K₃InPa₂Te₆ (No. 12) | r²SCAN+rVV10 | nearest-neighbour Pa–Te distance 2.94 Å | nearest-neighbour In–Te distance 3.31 Å | nearest-neighbour K–Te distance 3.42 Å
Rb₂K₂V₂O₇ (No. 12) | r2SCAN | effective electron mass m*e (∥ [101]) 4.1 m_0 | effective mass of electrons along the crystallographic b axis 4.5 m_0 | electron effective mass along an axis tilted 22 degrees from [101̄] 5.5 m_0